formula, symmetry, functional, result
tetragonal Rb4OSe, P4/mmm, r²SCAN, lowest optical-branch frequency at the BZ center (negative for an imaginary mode) 30.74 cm^-1; average high-frequency dielectric constant 3.225; zero-frequency electronic refractive index (directional average) 1.796
In3AlSb3As, Pmm2, GGA-PBEsol, lowest optical-branch frequency at the BZ center (negative for an imaginary mode) 33.31 cm^-1
tetragonal strontium magnesium beryllium nitride SrMgBeN2, I4mm, GGA-PBEsol, lowest optical-branch frequency at the BZ center (negative for an imaginary mode) -194.3 cm^-1
rhombohedral Zn3Cd4S6Se, R3m, r²SCAN, lowest optical-branch frequency at the BZ center (negative for an imaginary mode) 24.17 cm^-1